{"formula": "tetragonal Mg₂TiAu₃", "sg": "P4/mmm", "case": "(110) surface, 6.7-Å-thick slab", "xc": "MACE-MPA-0 (machine-learned potential)", "surface energy [J/m2]": 0.94}
{"formula": "hexagonal Zr₄RuAlC₂", "sg": "P6̄m2", "case": "(112̄0) surface, 8.1-Å-thick slab", "xc": "PBEsol", "surface energy [J/m2]": 2.08}
{"formula": "orthorhombic MnCo₂", "sg": "Cmcm", "case": "(010) surface, 19.0-Å-thick slab", "xc": "r2SCAN", "remark": "doubtful: it includes the strain energy of another functional's geometry", "surface energy [J/m2]": 1.73}
{"formula": "BaSrCl4", "sg": "R-3m", "case": "(11-20) surface, 5.0 Å film", "xc": "rMS-RPBEl", "remark": "doubtful: it includes the strain energy of another functional's geometry", "surface energy [J/m2]": 0.12}
{"formula": "rhombohedral Ta₃Nb₄Co₆", "sg": "R3̄m", "case": "(101̄1) surface, 4.2-Å-thick slab", "xc": "PET-OMat-S (machine-learned potential)", "surface energy [J/m2]": 2.63}
{"formula": "orthorhombic HfSn₂GeO₈", "sg": "Cmmm", "case": "(100) surface, 9.9-Å-thick slab", "xc": "vdW-DF3-opt2", "remark": "doubtful: it includes the strain energy of another functional's geometry", "surface energy [J/m2]": 1.29}
{"formula": "Au3Cu", "sg": "Pmmn", "case": "(100) surface, 11.6 Å film", "xc": "EAM (force field)", "surface energy [J/m2]": 1.06}
{"formula": "orthorhombic KPdH", "sg": "Cmcm", "case": "(100) surface, 5.4-Å-thick slab", "xc": "PBEsol", "surface energy [J/m2]": 0.31}
{"formula": "NiWO4", "sg": "P21/c", "case": "(010) surface, 7.0 Å film", "xc": "r2SCAN", "surface energy [J/m2]": 0.95}
{"formula": "monoclinic Cd₅S₂SeTe₂", "sg": "Cm", "case": "(010) surface, 6.5-Å-thick slab", "xc": "PBEsol", "surface energy [J/m2]": 0.34}
{"formula": "orthorhombic BaIn₂Ga", "sg": "Amm2", "case": "(010) surface, 5.0-Å-thick slab", "xc": "HSE06", "remark": "doubtful: it includes the strain energy of another functional's geometry", "surface energy [J/m2]": 0.51}
{"formula": "tetragonal Y₄ScAu₅", "sg": "P4/mmm", "case": "(110) surface, 7.4-Å-thick slab", "xc": "PBEsol", "surface energy [J/m2]": 1.15}
{"formula": "hexagonal Mg₄Ir₂GeSi", "sg": "P6̄m2", "case": "(112̄0) surface, 10.5-Å-thick slab", "xc": "PBEsol", "surface energy [J/m2]": 1.42}
{"formula": "K2LaO6At", "sg": "Fm-3m", "case": "(110) surface, 9.2 Å film", "xc": "HSE06", "surface energy [J/m2]": 0.97}
{"formula": "monoclinic Ta₂NbW₂Mo₄", "sg": "C2/m", "case": "(100) surface, 12.8-Å-thick slab", "xc": "PBEsol", "surface energy [J/m2]": 3.57}
{"formula": "MgGa2Te4", "sg": "I-42m", "case": "(101) surface, 16.1 Å film", "xc": "HSE06", "surface energy [J/m2]": 0.29}